SbBr3 in R3 was studied in r2SCAN+D3, where its average electron effective mass equals 1.07 m_e.
tetragonal In₂ZrBr₆ (indium zirconium bromide) in P4/mnc was studied in an independent-particle absorption spectrum (r2SCAN+rVV10, shifted to HSE06's gap), where its high-frequency dielectric constant ε∞ in the independent-particle approximation equals 5.04, its static birefringence Δn (IPA) equals 0.013, its independent-particle refractive index in the long-wavelength limit equals 2.24, its Abbe value equals 10.3, its polarization-dependent absorption edge shift equals 0.29 eV and its calculated optical absorption edge minus bandgap equals 0.25 eV.